First-principles data

[LAK] C54-TiSi2: D(E) averaged from about 0.4 eV below to about 0.4 eV above E_F = 0.322 states/eV per atom
[optB86b-vdW] GaSiGe2 (space group P1), V_Ga (q = 0) (next to 3 Ga, 4 Ge and 3 Si), 32 atoms/cell: D(E) averaged from about 0.4 eV below to about 0.4 eV above E_F = 0.377 states/eV per atom
[r2SCAN+rVV10] HfTiCO (space group R3m), Zr substituting for Ti, 1 in 7: D(E) averaged from about 0.4 eV below to about 0.4 eV above E_F = 0.337 states/eV per atom
[RPBE+D3] PbGaAu2Li4 (space group R3m), Sn_Pb, 1 out of 4: D(E) averaged from about 0.4 eV below to about 0.4 eV above E_F = 0.283 states/eV per atom
[r2SCAN+SOC] VNb2Si6 (space group C222): D(E) averaged from about 0.4 eV below to about 0.4 eV above E_F = 0.347 states/eV per atom
[DFT-LDA] SnGe9 (space group Cm), V_Ge (q = 0) (site 2 of 9), 30 atoms/cell: D(E) averaged from about 0.4 eV below to about 0.4 eV above E_F = 0.217 states/eV per atom
[r²SCAN] RuHfP (space group P31m), B_P (next to 6 Hf and 3 Ru), 1 out of 9: D(E) averaged from about 0.4 eV below to about 0.4 eV above E_F = 0.420 states/eV per atom
[GGA-PBEsol] Ti2InC (space group P63/mmc): D(E) averaged from about 0.4 eV below to about 0.4 eV above E_F = 0.362 states/eV per atom
[GGA-PBEsol] rock-salt GdSb, V_Sb (q = 0), 32 atoms/cell: D(E) averaged from about 0.4 eV below to about 0.4 eV above E_F = 0.594 states/eV per atom, spin polarization near E_F = -60.66 %, maximum local spin moment = 6.957 μ_B
[r²SCAN] Nb2TaN3 (space group P-6m2), +1.5% biaxial strain in the (0001) plane: D(E) averaged from about 0.4 eV below to about 0.4 eV above E_F = 0.115 states/eV per atom
[r2SCAN+SOC] Ni2CoSi6 (space group Immm), Al_Si (next to 2 Co and 2 Ni), 1 out of 24: D(E) averaged from about 0.4 eV below to about 0.4 eV above E_F = 0.149 states/eV per atom
[RPBE] TaZrC2 (space group R-3m): D(E) averaged from about 0.4 eV below to about 0.4 eV above E_F = 0.276 states/eV per atom
[r2SCAN+rVV10] Zr2CN (space group R-3m): D(E) averaged from about 0.4 eV below to about 0.4 eV above E_F = 0.238 states/eV per atom
[r²SCAN] ThNi2Ge2 (space group I4/mmm), under +0.75% of biaxial strain in the (001) plane (on the ordered crystal's own axes): D(E) averaged from about 0.4 eV below to about 0.4 eV above E_F = 0.635 states/eV per atom
[PBE+D3(BJ)] Te (space group P4/mmm), Se_Te (site 1 of 2), 12.5% Se-doped: D(E) averaged from about 0.4 eV below to about 0.4 eV above E_F = 0.559 states/eV per atom
[r²SCAN] ZnSnAs2 (space group R3m), neutral Zn-on-As antisite (next to 1 Sn and 3 Zn), 28-atom cell: D(E) averaged from about 0.4 eV below to about 0.4 eV above E_F = 0.214 states/eV per atom
[optB88-vdW] orthorhombic WTe2, As_Te (site 3 of 4), 1 out of 16: D(E) averaged from about 0.4 eV below to about 0.4 eV above E_F = 0.294 states/eV per atom
[TPSS] NbTaN2 (space group P-6m2): D(E) averaged from about 0.4 eV below to about 0.4 eV above E_F = 0.183 states/eV per atom
[r2SCAN+rVV10] Ti3HfSi8 (space group Amm2), V_Si (q = 0) (next to 2 Hf, 4 Si and 2 Ti), 36 atoms/cell: D(E) averaged from about 0.4 eV below to about 0.4 eV above E_F = 0.276 states/eV per atom
[r²SCAN] InBP2 (space group P3m1): D(E) averaged from about 0.4 eV below to about 0.4 eV above E_F = 0.074 states/eV per atom
[DFT-LDA] TiSSe (space group P3m1), Sb_Se (site 2 of 3), 16.7% Sb-doped: D(E) averaged from about 0.4 eV below to about 0.4 eV above E_F = 0.349 states/eV per atom
[GGA-PBEsol] SnAlCu3Ag3 (space group Pm), Pd_Cu (site 1 of 3), 1 out of 12: D(E) averaged from about 0.4 eV below to about 0.4 eV above E_F = 0.290 states/eV per atom
[r2SCAN+D3(BJ)-ATM+SOC] WSiC2 (space group P63mc), In substituting for Si, 1 in 8: D(E) averaged from about 0.4 eV below to about 0.4 eV above E_F = 0.343 states/eV per atom
[WC] AuSn (space group Cmcm), neutral Au vacancy, under -1.5% of biaxial strain in the (11-20) plane, 32-atom cell: D(E) averaged from about 0.4 eV below to about 0.4 eV above E_F = 0.366 states/eV per atom
[GGA-PBE] Si4GeSn3 (space group P2), As_Sn (next to 2 Si and 2 Sn), 16.7% As-doped: D(E) averaged from about 0.4 eV below to about 0.4 eV above E_F = 0.171 states/eV per atom
[vdW-DF] rhombohedral Sb (space group R-3m), Sb_i (q = 0), 32 atoms/cell: D(E) averaged from about 0.4 eV below to about 0.4 eV above E_F = 0.459 states/eV per atom
[GGA-PBEsol] La5Bi3 (space group P63/mcm), Sn substituting for Bi, 16.7% Sn: D(E) averaged from about 0.4 eV below to about 0.4 eV above E_F = 1.046 states/eV per atom
[DFT-LDA] TiY3O6 (space group P-62m): D(E) averaged from about 0.4 eV below to about 0.4 eV above E_F = 0.432 states/eV per atom, spin polarization near E_F = 39.57 %, maximum local spin moment = 0.467 μ_B
[GGA-PBE] SnCdSb2 (space group R3m): D(E) averaged from about 0.4 eV below to about 0.4 eV above E_F = 0.261 states/eV per atom
[GGA-PBE] VTi3C2N2 (space group C2/m): D(E) averaged from about 0.4 eV below to about 0.4 eV above E_F = 0.411 states/eV per atom
[GFN1-xTB (tight binding)] SnGe7 (space group R3m), Ga substituting for Sn, 1 in 4: D(E) averaged from about 0.4 eV below to about 0.4 eV above E_F = 0.117 states/eV per atom
[r²SCAN] InAgMg6 (space group P4/mmm), Au_Mg (next to 4 In and 8 Mg), 1 out of 24: D(E) averaged from about 0.4 eV below to about 0.4 eV above E_F = 0.355 states/eV per atom